Computed values

formula & symmetry & case & functional & remark & result \\
\hline
the reaction (CH3)3CN* → CH3C(CH2)(CH3)N* + H* on Mo(110) & - & - & rev-vdW-DF2 & - & C-H bond length in the transition state (breaking bond) 1.56 angstrom; imaginary frequency of the transition state (magnitude, rigid slab) 1014 1/cm; q_Bader(ads) at the TS -1.20 e; E_ZPE(TS) − E_ZPE(IS) -0.18 eV \\
hexagonal Pd2Si & P-62m & Si-site vacancy (V_Si), site symmetry -62m, multiplicity 1 & r²SCAN + dilute-defect thermodynamics with r²SCAN vibrations & this method missed its lab check on diffusion in compounds; the vibrations may not be converged with the k-points; the crystal distorts easily, so it may depend on the cell; may be far off, as the crystal is nearly unstable & log10 of the equilibrium defect concentration per lattice site at 400 °C in the stoichiometric crystal -13.8; log10 of the equilibrium defect concentration per lattice site at 400 °C with 0.2 at.% excess Pd -8.1; log10 of the equilibrium defect concentration per lattice site at 400 °C with 0.2 at.% excess Si -20.5 \\
hydroxylated MgO(111) at a bridging OH density of 13.1 nm⁻² & - & reaction O-H* + O-Mg(C5H5)* → (O)2Mg* + CpH (later ligand exchange; following O-H* + MgCp2 → O-Mg(C5H5)* + CpH; the grafted Mg is bonded to one O and two OH of the surface), 0.91 nm² slab cell & rev-vdW-DF2//r²SCAN+rVV10 & not checked against measurements & E_rxn to fully separated products 2.37 eV \\
C2H5/Ru(0001) & - & simulation cell of 1.02 nm² in the surface plane & r²SCAN+rVV10//rev-vdW-DF2 & - & integral formation energy per adsorbate at 7.9 nm⁻², CH4(g)/H2(g) references 1.21 eV; integral formation energy per adsorbate at 8.8 nm⁻², CH4(g)/H2(g) references 1.45 eV \\
tetragonal LaSi2 & I41/amd & La-site vacancy (V_La) & DFT-r2SCAN & not checked against measurements; a lower path may exist & in-plane migration volume ΔV_m (basal plane) 16.3 Å³; Vineyard prefactor of the jump rate, basal-plane hop 72 THz; magnitude of the imaginary frequency at the saddle point for basal-plane migration 2.4 THz \\
W substituting for Al at the Σ5 (310)[001] symmetric tilt grain boundary in IrAl with the CsCl structure & - & 1 solute atom per 0.85 nm² & RPBE & not checked against measurements & solute-induced change in the work of separation per solute atom in the Rice-Wang model, lowest-energy site on either fracture surface (negative = embrittling) 0.08 eV \\
F/AlN(0001) at θ = 0.75 F per surface Al & - & Al atom (in C2H6Al; bonded to 2 C, and to 2 F of the surface) of reacted AlMe2Cl (split into C2H6Al (on Al and F) and Cl (on Al)), coverage = 1.00/nm2 & PBEsol ΔSCF on r²SCAN+rVV10 geometries & not checked against measurements; the slab has an unscreened polarization field; other products may be lower & Al 2p3/2 CLS (reference: Al bonded to 2 C and Cl in AlMe2Cl gas) 0.93 eV \\
MoBe12 & I4/mmm & r2SCAN structure & r²SCAN+SOC + Boltzmann transport with a constant mean free path & not checked against measurements & [ρ(B) − ρ(0)]/ρ(0) (orbital, B ⊥ J, mean of three axes, Bλ = 100 T nm) 2.7 %; [ρ(B) − ρ(0)]/ρ(0) (orbital, B ⊥ J, mean of three axes, Bλ = 1000 T nm) 70 %; relative resistivity change from orbital motion in a longitudinal magnetic field, averaged over three axes at Bℓ = 100 T nm 1.0 %; relative resistivity change from orbital motion in a longitudinal magnetic field, averaged over three axes at Bℓ = 1000 T nm 16 % \\
α-cristobalite SiO2(101) with 4.9 preadsorbed F and 0.6 subsequently adsorbed HF per square nanometer & - & lateral cell area of 1.63 nm² & HSE06//r²SCAN+rVV10 & a rebuilt layer, which a real surface needn't reach & ΔV_vac relative to the unmodified surface, referenced to the bulk-like potential in the slab interior -0.24 eV \\
gaseous GaCl(NEt2) & - & name: chloro(diethylamido)gallium & ωB97M-V//ωB97X-D3(BJ) & - & anion energy change on optimisation from the neutral molecule's geometry -0.72 eV \\
amorphous indium gallium zinc oxide with an atomic ratio of In:Ga:Zn = 3:1:2 & - & O atom (neighbours Zn at 1.90 Å (which has 4 O), Zn at 2.03 Å (5 O), In at 2.19 Å (5 O), In at 2.29 Å (5 O)), no defects, quench #1, broadening = 1 eV, energy calibrated to expt. ZnO peak & r²SCAN with a full core hole & such values missed their lab check; a learned potential made the glass & O K-edge absorption threshold (taken at a cross-section of 0.25 Mb) 531.54 eV; O K-edge XAS centroid (528–548 eV) 538.50 eV; location of the 1st of 3 maxima in the O K-edge absorption cross-section 533.2 eV; O K-edge NEXAFS peak energy (2nd peak out of 3) 538.4 eV; energy of the 3rd of 3 absorption maxima at the oxygen K edge 546.8 eV \\
low-density a-InGaZnO4 model with ρ = 5.53 g·cm⁻³ & - & O atom (bonded to 1 In, 1 Ga and 1 Zn at 1.82 to 2.11 Å), no defects, quench #8 & r²SCAN with semicore states & such values missed their lab check; a learned potential made the glass & ¹⁷O quadrupole coupling C_Q (eQV_zz/h) 5.72 MHz \\